[WC] Cd2OS [No. 122], substitutional P impurity at the S site (P_{S}), 25% P doping: total spin moment per cell = 0.910 μ_B, largest atomic spin magnetic moment = 0.433 μ_B
[DFT (r2SCAN)] ZrTiPd2, (110) film, about 13 Å thick (on the ordered crystal's own axes), with Ni for the outermost Pd: work function φ = 3.66 eV
[MACE-MPA-0 (machine-learned potential)] AgPd2Ti2(100) surface [No. 127], thickness t = 14.8 Å: E_surf = 1.65 J m-2
[DFT (r2SCAN)] RbK2IrH6 [Fm-3m], neutral H vacancy, 30-atom cell: mean radial displacement of the defect's first coordination shell (positive outward) = -0.021 Å, largest atomic shift in the host crystal = 0.384 Å
[DFT (LDA)] BaP2Pt2 [No. 139]: density of states within about 0.4 eV of the Fermi energy = 0.442 states/eV per atom
[DFT (r2SCAN)] Pb2SSnTe2 [No. 164], substitutional P impurity at the S site (P_{S}), substituted fraction x = 1/4 (remark: doubtful): substitutional energy = 1.58 eV
[DFT (r2SCAN)] GePb2SeTe2 [No. 15]: cell volume per atom = 30.3 A^3/atom
[PET-OMat-S (machine-learned potential)] Cd4S7TeZn4 [No. 6], neutral missing Zn atom (v_{Zn}) (site 2 of 4), 32-atom supercell, referenced to the pure elements: defect formation energy = 2.66 eV